r2SCAN+rVV10 run on SrZnSnSe4 (Ama2) finished: occupation n_3d per Zn atom = 10, Zn 3d-band center vs. VBM (occupied states) = -6.05 eV, occupation n_5s per Sn atom = 1.3, Sn 5s-band center vs. VBM (occupied states) = -7.77 eV, occupation n_5p per Sn atom = 2.1, occupation n_4p per Se atom = 4.9
DFT-r2SCAN run on NaZnUN3 (P21/m) finished: occupation n_3d per Zn atom = 9.9, Zn 3d-band center vs. VBM (occupied states) = -6.33 eV, occupation n_6d per U atom = 2.0, U 6d-band center vs. VBM (occupied states) = -3.33 eV, occupation n_5f per U atom = 2.6, U 5f-band center vs. VBM (occupied states) = -1.69 eV
r2SCAN+U run on MnAl2Sb2(PO4)6 (R-3, no. 148) finished: occupation n_5p per Sb atom = 1.1, Sb 5p-band center vs. VBM (occupied states) = -7.11 eV, occupation n_3p per P atom = 1.1, P 3p-band center vs. VBM (occupied states) = -5.52 eV, occupation n_2p per O atom = 5.1, O 2p-band center vs. VBM (occupied states) = -3.17 eV
r2SCAN+U+rVV10 run on CuMn2O6 (P-31m, no. 162) finished: occupation n_3d per Cu atom = 9.0, copper 3d band centre (filled states only, Fermi level at zero) = -4.32 eV, occupation n_3d per Mn atom = 4.8, manganese 3d band centre (filled states only, Fermi level at zero) = -3.92 eV, occupation n_2p per O atom = 4.8, oxygen 2p band centre (filled states only, Fermi level at zero) = -2.89 eV
r2SCAN+rVV10 run on C3BiH9 (P-1) finished: occupation n_2p per C atom = 3.6, C 2p-band center vs. VBM (occupied states) = -3.77 eV, occupation n_6s per Bi atom = 1.7, Bi 6s-band center vs. VBM (occupied states) = -8.77 eV, occupation n_6p per Bi atom = 2.6, Bi 6p-band center vs. VBM (occupied states) = -1.37 eV
r2SCAN+rVV10 run on SrMgSn2Cl8 (P2/m, no. 10) finished: occupation n_5s per Sn atom = 2.0, Sn 5s-band center vs. VBM (occupied states) = -4.58 eV, occupation n_5p per Sn atom = 1.3, occupation n_3p per Cl atom = 5.6, Cl 3p-band center vs. VBM (occupied states) = -2.71 eV
DFT-r2SCAN run on V3Rh7 (C2/m, no. 12) finished: occupation n_3d per V atom = 3.7, vanadium 3d band centre (filled states only, Fermi level at zero) = -2.41 eV, occupation n_4d per Rh atom = 8.2, rhodium 4d band centre (filled states only, Fermi level at zero) = -3.25 eV
DFT-r2SCAN run on Hf2AsP (R3m, no. 160) finished: occupation n_3p per P atom = 3.7, phosphorus 3p band centre (filled states only, Fermi level at zero) = -4.65 eV
DFT-r2SCAN run on HgInF (P4/nmm, no. 129) finished: occupation n_5d per Hg atom = 10, mercury 5d band centre (filled states only, Fermi level at zero) = -7.03 eV, occupation n_5s per In atom = 1.6, indium 5s band centre (filled states only, Fermi level at zero) = -3.71 eV, occupation n_5p per In atom = 1.1, indium 5p band centre (filled states only, Fermi level at zero) = -4.75 eV
r2SCAN+rVV10 run on SrLaAuSe3 (Cmcm) finished: occupation n_5d per La atom = 1.9, occupation n_4f per La atom = 0.2, La 4f-band center vs. VBM (occupied states) = -1.27 eV, occupation n_5d per Au atom = 9.6, Au 5d-band center vs. VBM (occupied states) = -3.71 eV, occupation n_4p per Se atom = 4.9
r2SCAN+rVV10 run on KAcSeS (R3m, no. 160) finished: occupation n_3p per K atom = 6.0, K 3p-band center vs. VBM (occupied states) = -12.56 eV, occupation n_6d per Ac atom = 1.8, occupation n_5f per Ac atom = 0.5, Ac 5f-band center vs. VBM (occupied states) = -1.60 eV, occupation n_4p per Se atom = 4.8
DFT-r2SCAN run on Mo3CrB4 (Amm2, no. 38) finished: occupation n_4d per Mo atom = 5.1, molybdenum 4d band centre (filled states only, Fermi level at zero) = -3.73 eV, occupation n_3d per Cr atom = 5.0, chromium 3d band centre (filled states only, Fermi level at zero) = -2.41 eV, occupation n_2p per B atom = 2.5, boron 2p band centre (filled states only, Fermi level at zero) = -5.23 eV
r2SCAN+rVV10 run on HgAlICl4 (C2/m, no. 12) finished: occupation n_5d per Hg atom = 10, Hg 5d-band center vs. VBM (occupied states) = -5.75 eV, occupation n_3p per Al atom = 1.4, occupation n_5p per I atom = 5.3, I 5p-band center vs. VBM (occupied states) = -0.92 eV, occupation n_3p per Cl atom = 5.5
r2SCAN+U run on Ca2CrVO7 (Cm, no. 8) finished: occupation n_3d per Cr atom = 3.9, Cr 3d-band center vs. VBM (occupied states) = -4.85 eV, occupation n_3d per V atom = 2.9, V 3d-band center vs. VBM (occupied states) = -4.68 eV, occupation n_2p per O atom = 4.9, O 2p-band center vs. VBM (occupied states) = -3.70 eV
DFT-r2SCAN run on Mg2Ni2RhZn5 (P4/mbm, no. 127) finished: occupation n_3d per Ni atom = 9.1, nickel 3d band centre (filled states only, Fermi level at zero) = -1.83 eV, occupation n_4d per Rh atom = 8.8, rhodium 4d band centre (filled states only, Fermi level at zero) = -2.23 eV, occupation n_3d per Zn atom = 10, zinc 3d band centre (filled states only, Fermi level at zero) = -7.53 eV
r2SCAN+U run on Na2PbPuCl8 (P2/m) finished: occupation n_3p per Cl atom = 5.4, Cl 3p-band center vs. VBM (occupied states) = -2.23 eV